Te(Sb) in chalcopyrite ZnGeSb2 (substituted fraction x = 1/16) was studied in hybrid DFT (HSE06), where its substitution energy equals 0.42 eV.
Mg(Ag) (4-fold site) in Ag6GeSO8 (I41/amd) (substituted fraction x = 1/12) was studied in hybrid DFT (HSE06) (remark: doubtful: it includes the strain energy of another functional's geometry), where its substitution energy equals -3.91 eV.
Within DFT (PBEsol), Hg(Au) (site 3 of 4) in Au9CuIn2 (P4/mmm) (substituted fraction x = 1/18) is found to have a substitution energy of 0.46 eV.
Fe substituting for Co in CoPd5 (R32) (1 in 4) was studied in DFT (r2SCAN), where its substitution energy equals -0.74 eV.
Li(Ag) (site 3 of 3) in Ag5Cu2 (I4/mmm) (substituted fraction x = 1/25) was studied in DFT (r2SCAN), where its substitution energy equals -0.46 eV.
Within DFT (PBEsol), Au substituting for Mg in MgC2 (P42/mnm) (1 in 16) is found to have a substitution energy of 3.37 eV.
P(Si) (site 5 of 8) in GeSi8C (Imm2) (substituted fraction x = 1/40) was studied in hybrid DFT (HSE06), where its substitution energy equals 0.03 eV.
Cd(Ca) in calcium hexafluoroplatinate (CaPtF6) (R-3) (substituted fraction x = 1/4) was studied in SevenNet-l3i5 (machine-learned potential), where its substitution energy equals 5.34 eV.
Within DFT (r2SCAN), Sn(In) (site 2 of 5) in In5AlAs4Sb2 (P3m1) (substituted fraction x = 1/15) (remark: doubtful) is found to have a substitution energy of 1.05 eV.
Sr(Ba) in BaTa4O6 (P4/mmm) (substituted fraction x = 1/4) was studied in GAM (remark: doubtful: it includes the strain energy of another functional's geometry), where its substitution energy equals 0.21 eV.
Within DFT (LDA), Pb(In) in Zr6PdIn (Pm-3) (substituted fraction x = 1/4) (remark: doubtful: it includes the strain energy of another functional's geometry) is found to have a substitution energy of 0.14 eV.
Within r2SCAN+D3(BJ)-ATM, Nb substituting for Ta in beta-Li3TaO4 (C2/c) (1 in 4) is found to have a substitution energy of 0.68 eV.
Within r2SCAN+SOC, Zr(Ta) (site 2 of 2) in Ta4VMoC4 (P-1) (substituted fraction x = 1/12) (remark: doubtful: it includes the strain energy of another functional's geometry) is found to have a substitution energy of -0.14 eV.
Cu substituting for Mn in Mn2Co4AlGe (R-3m) (1 in 8) was studied in SevenNet-0 (machine-learned potential), where its substitution energy equals 0.86 eV.
Cd(In) (site 2 of 2) in In2Ga5P7 (Cm) (substituted fraction x = 1/4) was studied in DFT (PBEsol) (remark: doubtful: it relaxed to a cell whose proportions differ from the given one's by over 8%), where its substitution energy equals 0.83 eV.
Within rev-vdW-DF2, Pb(Hf) (13-fold site) in Hf3Te2 (I4/mmm) (substituted fraction x = 1/15) (remark: doubtful: it includes the strain energy of another functional's geometry) is found to have a substitution energy of 1.80 eV.
Within MACE-MPA-0 (machine-learned potential), Ga substituting for Cu in CuO (P42/mmc) (1 in 16) is found to have a substitution energy of -1.67 eV.
Within PET-MAD-S 1.6 (machine-learned potential), S(Cl) (site 2 of 2) in Na2AgPbCl6 (R3) (substituted fraction x = 1/24) is found to have a substitution energy of 2.03 eV.
Within hybrid DFT (HSE06), Tl(In) in In6Ga2PtO8 (Fm-3m) (substituted fraction x = 1/12) (remark: doubtful: it includes the strain energy of another functional's geometry) is found to have a substitution energy of 1.44 eV.
Mg(Bi) (site 1 of 2) in MnBi2GeS6 (R3) (substituted fraction x = 1/6) was studied in AM05 (remark: not the ground state; doubtful: it includes the strain energy of another functional's geometry), where its substitution energy equals -1.25 eV.
Within DFT (LDA), C(As) in Ga3Al3As2Sb4 (Pmm2) (substituted fraction x = 1/8) (remark: doubtful: it includes the strain energy of another functional's geometry) is found to have a substitution energy of 2.23 eV.
Ge(In) in InGa3N4 (R3m) (substituted fraction x = 1/4) was studied in DFT (r2SCAN), where its substitution energy equals 0.05 eV.
Within PET-MAD-S 1.6 (machine-learned potential), Ge(As) (next to 3 Pd and 6 Y) in YPdAs (P31m) (substituted fraction x = 1/9) is found to have a substitution energy of 0.77 eV.
Cu(Ti) in α-TiAu (substituted fraction x = 1/16) was studied in r2SCAN+rVV10, where its substitution energy equals 1.76 eV.
Within DFT (r2SCAN), Ti(In) (4-fold site) in In3S4 (I41/amd) (substituted fraction x = 1/12) is found to have a substitution energy of -1.64 eV.
Al substituting for Zn in BaMgZn2Ga2 (P-3m1) (1 in 18) was studied in DFT (r2SCAN), where its substitution energy equals 0.12 eV.
Si(C) (next to 6 Nb) in Nb3WAl2C2 (P3m1) (substituted fraction x = 1/8) was studied in hybrid DFT (HSE06), where its substitution energy equals 3.70 eV.
Within DFT (PBEsol), Cu(Ag) in silver indium selenide (AgInSe2) (R-3m) (substituted fraction x = 1/7) is found to have a substitution energy of 0.31 eV.
Hf substituting for In (site 1 of 5) in In5AlAs2Sb4 (Pm) (1 in 10) was studied in PET-OMat-S (machine-learned potential), where its substitution energy equals 0.63 eV.
Within DFT (PBEsol), Sb(Mg) in zinc-blende magnesium selenide (F-43m) (substituted fraction x = 1/27) is found to have a substitution energy of 4.14 eV.
Within r2SCAN+SOC, a substitutional vanadium impurity at the Mo site (site 2 of 4) in TiMo7 (P4/mmm) (substituted fraction x = 1/28) is found to have a substitution energy of -0.12 eV.
Within DFT (PBEsol), Se(Te) in BaLaTe2 (R-3m) (substituted fraction x = 1/14) is found to have a substitution energy of -0.58 eV.